When adsorbed CH3C(CH2)CH2 on ε-TaN(10-11) (N termination) is calculated with optB88-vdW//rev-vdW-DF2 (remark: the same calculation in rev-vdW-DF2 missed its lab check), the E_f (vs. CH4(g), H2(g)) is 1.69 eV. We ran ωB97X-D3(BJ) on gaseous NiCl2(thf)⁺ (doublet, in loosely held pieces, cation of: dichloro(tetrahydrofuran)nickel) (remark: DFT may falsely share the charge between the ion's pieces) and found that its ZPE correction is 3.205 eV. We ran r2SCAN+rVV10 on Ga adatom on free-standing 1L 1H-WS2 with a WS6 nanopore (one W and all six S bonded to it absent) (remark: not checked against measurements; the empty opening is metastable; the atom falls into the opening, which then holds it; leaving the opening costs more) and found that its energy barrier for passing through the monolayer from the landing site is 0.00 eV. When the gas-phase reaction TaCl4(OiPr) → TaCl4 + OiPr is calculated with ωB97M-V//PBE0-D3(BJ) (remark: not checked against measurements), the bond dissociation enthalpy (BDE) at 298 K is 390.4 kJ/mol, the Gibbs free energy of reaction at 298 K and 1 bar is 336 kJ/mol, the Gibbs free energy of reaction at 500 K and 1 bar is 296 kJ/mol and the Gibbs free energy of reaction at 700 K and 1 bar is 257 kJ/mol. When the gas-phase reaction Ge(OiPr)4 + H2S → Ge(OiPr)3(SH) + iPrOH is calculated with r2SCAN-D4//PBE0-D3(BJ) (remark: not checked against measurements; the barrier from the reactants' complex may be much higher), the enthalpy of activation, ΔH‡, at T = 298 K for a single step, with separated reactants as the zero of enthalpy is 52.8 kJ/mol. We ran r2SCAN+rVV10 on a freestanding (111)-oriented HfO2 thin film 5 cation layers thick, cut from the ferroelectric orthorhombic Pca2_1 phase (polar axis c, with 4 HF taken up on each face per 45 Å² cell) (remark: not checked against measurements) and found that its Δd_1,2/d_bulk (cation layers counted from the positive-polarization face) is 3.2 %, its Δd_2,3/d_bulk (cation layers counted from the positive-polarization face) is 0.2 %, its Δd_3,4/d_bulk (cation layers counted from the positive-polarization face) is 0.7 % and its Δd_4,5/d_bulk (cation layers counted from the positive-polarization face) is 0.2 %. We ran rev-vdW-DF2 on SiF2N(CH3)2 adsorbed on the Co/Si-terminated CoSi2(110) surface and found that its shortest adsorbate-to-substrate N–Si bond distance is 2.04 angstrom, its shortest adsorbate-to-substrate Si–Co bond distance is 2.18 angstrom, its minimum Si(ads)-Si(surf) bond distance is 2.76 angstrom, its d_C–N of the adsorbed species is 1.49 angstrom, its d_N–Si of the adsorbed species is 1.90 angstrom and its d_Si–F of the adsorbed species is 1.62 angstrom. We ran transition-state theory on RPBE with r2SCAN+rVV10's prefactor on a single W adatom on W(110) with Ga in a quarter of its top layer (remark: not checked against measurements; the added element's arrangement is assumed) and found that its single-path hopping rate in the most favourable direction at 25 °C is 2.3e-16 s⁻¹, its single-path hopping rate in the most favourable direction at 100 °C is 9.1e-11 s⁻¹, its single-path hopping rate in the most favourable direction at 250 °C is 0.00022 s⁻¹ and its single-path hopping rate in the most favourable direction at 400 °C is 0.76 s⁻¹. When CH3C(CH2)CH3 adsorbate on RuAl(100), Al-terminated is calculated with rev-vdW-DF2 (remark: this method missed its lab check on binding energies), the harmonic Gibbs free energy of adsorption at 10 Pa and 200 °C is 0.44 eV, the harmonic Gibbs free energy of adsorption at 10 Pa and 300 °C is 0.71 eV and the harmonic Gibbs free energy of adsorption at 10 Pa and 400 °C is 0.97 eV. When wurtzite AlN co-doped with Ca (8.33% of cation sites) and Zr (8.33% of cation sites) (stress-free, one quasi-random Al40Ca4Zr4N48 cell) is calculated with DFT-LDA (remark: the same calculation in r2SCAN+rVV10 missed its lab check), the thickness coupling coefficient kt² is 11.5 %. We ran transition-state theory on r2SCAN+rVV10 on a Nb adatom on Ru(0001) (remark: this method missed its lab check on barriers; the program warned about an electronic state) and found that its single-path hopping rate in the most favourable direction at 25 °C is 4200 s⁻¹, its single-path hopping rate in the most favourable direction at 100 °C is 250000 s⁻¹, its single-path hopping rate in the most favourable direction at 250 °C is 2.6e+07 s⁻¹ and its single-path hopping rate in the most favourable direction at 400 °C is 3.4e+08 s⁻¹. When the reaction CHCHC(CHC)CHC* + O* → CCHC(CHC)CHC* + OH* on Ni(111) is calculated with rev-vdW-DF2 (remark: this method missed its lab check), the energy barrier measured from the isolated adsorbed reactants is 1.33 eV. When the dissociation of adsorbed H2O into adsorbed OH and H on O-precovered Mo(110) (10.7 O atoms per nm²) (1.12 nm² cell) is calculated with r2SCAN+rVV10//rev-vdW-DF2 (remark: the same calculation in rev-vdW-DF2 missed its lab check on clean surfaces' barriers; the layer has a lower arrangement that the search missed; counts from the reactant's rearranged layer; any barrier to entering the layer is left out), the saddle-point energy with respect to the gaseous reactant is -0.14 eV. When the aqueous cleavage of the Si-O bond of Si(OH)2-O in the ring Si(OH)2O(Si(OH)2O)2 (a cluster model of strained SiO2) by acid hydrolysis with H3O⁺ (3 further explicit waters, etchant at 1 mol/L, associative path) is calculated with PBE0-D3(BJ)/SMD//B3LYP-D4 (remark: this method missed its lab check; probably too high, as the hydronium must stay beside the bond), the largest free energy barrier at 25 °C measured from the reactants or any preceding minimum is 91.4 kJ/mol and the decadic logarithm of the Eyring–Polanyi rate per bond in s⁻¹ at 25 °C with etchant at 1 mol dm⁻³ is -3.2. We ran r2SCAN meta-GGA on InAs (F-43m) with Si on 3.12% of the In sites (5.6×10²⁰ cm⁻³) (periodic array of neutral dopants, at the undoped r2SCAN+rVV10 lattice, no spin-orbit coupling) (remark: the same calculation in HSE06 missed its lab check; the sampled k-points may miss some valleys) and found that its optical effective mass of electrons m*_opt is 0.246 mₑ and its unscreened plasma frequency is 1.76 eV. When Va(Si) in HfSiO4 (I41/amd) (charge -1, spin 1/2, about C1 symmetry) is calculated with PBEsol on HSE06 geometries, the integrated spin density summed over all Hf sites is 0.01 electrons, the integrated spin density summed over all O sites is 0.99 electrons and the integrated spin density summed over all Si sites is 0.00 electrons.